Calculated properties

cubic Laves phase Cr$_{2}$Nb / r²SCAN / ε$_{2}$ at 3 eV excluding the intraband (Drude) term 22 / ε$_{2}$ at 5 eV excluding the intraband (Drude) term 13
Sn$_{2}$ZrSc$_{3}$C$_{2}$ (space group P3m1) / r²SCAN / ε$_{2}$ at 3 eV excluding the intraband (Drude) term 11 / ε$_{2}$ at 5 eV excluding the intraband (Drude) term 8.1
Zr2TaAg (space group Pmmm) / r²SCAN / ε$_{2}$ at 0.5 eV excluding the intraband (Drude) term 70 / ε$_{2}$ at 0.75 eV excluding the intraband (Drude) term 57 / ε$_{2}$ at 1 eV excluding the intraband (Drude) term 43 / ε$_{2}$ at 1.25 eV excluding the intraband (Drude) term 34 / ε$_{2}$ at 1.5 eV excluding the intraband (Drude) term 30 / ε$_{2}$ at 2 eV excluding the intraband (Drude) term 25
CuRu$_{3}$Sc$_{4}$ (space group P4/mmm) / r²SCAN / ε$_{2}$ at 0.5 eV excluding the intraband (Drude) term 78 / ε$_{2}$ at 0.75 eV excluding the intraband (Drude) term 44 / ε$_{2}$ at 1 eV excluding the intraband (Drude) term 30 / ε$_{2}$ at 1.25 eV excluding the intraband (Drude) term 22 / ε$_{2}$ at 1.5 eV excluding the intraband (Drude) term 16 / ε$_{2}$ at 2 eV excluding the intraband (Drude) term 15
Ni$_{4}$TaB$_{2}$ (space group Cmmm) / r²SCAN / ε$_{2}$ at 3 eV excluding the intraband (Drude) term 13 / ε$_{2}$ at 5 eV excluding the intraband (Drude) term 7.2
Sc4AgAu3 (space group R-3m) / r²SCAN / ε$_{2}$ at 3 eV excluding the intraband (Drude) term 8.0 / ε$_{2}$ at 5 eV excluding the intraband (Drude) term 7.4
GaPt$_{6}$Y (space group P4/mmm) / r²SCAN / ε$_{2}$ at 3 eV excluding the intraband (Drude) term 17 / ε$_{2}$ at 5 eV excluding the intraband (Drude) term 8.7
InAg$_{2}$Mg$_{6}$ (space group Immm) / r²SCAN / ε$_{2}$ at 0.5 eV excluding the intraband (Drude) term 151 / ε$_{2}$ at 0.75 eV excluding the intraband (Drude) term 106 / ε$_{2}$ at 1 eV excluding the intraband (Drude) term 74 / ε$_{2}$ at 1.25 eV excluding the intraband (Drude) term 49 / ε$_{2}$ at 1.5 eV excluding the intraband (Drude) term 32 / ε$_{2}$ at 2 eV excluding the intraband (Drude) term 15
PdIr$_{5}$Mo$_{2}$ (space group Amm2) / r²SCAN / ε$_{2}$ at 3 eV excluding the intraband (Drude) term 38 / ε$_{2}$ at 5 eV excluding the intraband (Drude) term 11
BaV2P2 (space group I4/mmm) / r²SCAN / ε$_{2}$ at 3 eV excluding the intraband (Drude) term 9.5 / ε$_{2}$ at 5 eV excluding the intraband (Drude) term 8.6
BiAu$_{2}$Pd$_{6}$ (space group C2/m) / r²SCAN / ε$_{2}$ at 0.5 eV excluding the intraband (Drude) term 99 / ε$_{2}$ at 0.75 eV excluding the intraband (Drude) term 84 / ε$_{2}$ at 1 eV excluding the intraband (Drude) term 60 / ε$_{2}$ at 1.25 eV excluding the intraband (Drude) term 44 / ε$_{2}$ at 1.5 eV excluding the intraband (Drude) term 33 / ε$_{2}$ at 2 eV excluding the intraband (Drude) term 21
IrRh$_{5}$Nb$_{6}$ (space group Immm) / r²SCAN / ε$_{2}$ at 0.5 eV excluding the intraband (Drude) term 48 / ε$_{2}$ at 0.75 eV excluding the intraband (Drude) term 29 / ε$_{2}$ at 1 eV excluding the intraband (Drude) term 20 / ε$_{2}$ at 1.25 eV excluding the intraband (Drude) term 16 / ε$_{2}$ at 1.5 eV excluding the intraband (Drude) term 18 / ε$_{2}$ at 2 eV excluding the intraband (Drude) term 34